Simulation summary

With harmonic transition-state theory on rev-vdW-DF2, we obtain for CH2NH2(ads) → CH2NH(ads) + H(ads) on the Mo(110) surface (remark: this method missed its lab check on barriers) a log₁₀ of the forward rate constant kf (s⁻¹) at 200 °C of 5.1, a log₁₀ of the forward rate constant kf (s⁻¹) at 300 °C of 6.4, a log₁₀ of the forward rate constant kf (s⁻¹) at 400 °C of 7.4 and a lg(k_rev/s⁻¹) at 300 °C, site-normalised, unit coverages of -2.2.
With harmonic transition-state theory on r²SCAN+rVV10//rev-vdW-DF2, we obtain for CHNC* dissociation into CH* and CN* on Ru(0001) (remark: the same calculation in rev-vdW-DF2 missed its lab check on barriers) a log₁₀ of the forward rate constant kf (s⁻¹) at 200 °C of 8.4, a log₁₀ of the forward rate constant kf (s⁻¹) at 300 °C of 9.3, a log₁₀ of the forward rate constant kf (s⁻¹) at 400 °C of 9.9 and a lg(k_rev/s⁻¹) at 300 °C, site-normalised, unit coverages of -1.1.
Calculations on CCHCHCCHC* dissociation into CHCCHCHC* and C* on Rh(111) with 3.0 preadsorbed I atoms per nm² (surface cell area 1.01 nm²) with harmonic transition-state theory on optB88-vdW//rev-vdW-DF2 (remark: the same calculation in rev-vdW-DF2 missed its lab check on clean surfaces' barriers) yield a log₁₀ of the forward rate constant kf (s⁻¹) at 200 °C of -1.1, a log₁₀ of the forward rate constant kf (s⁻¹) at 300 °C of 1.3, a log₁₀ of the forward rate constant kf (s⁻¹) at 400 °C of 3.0 and a lg(k_rev/s⁻¹) at 300 °C, site-normalised, unit coverages of 1.2.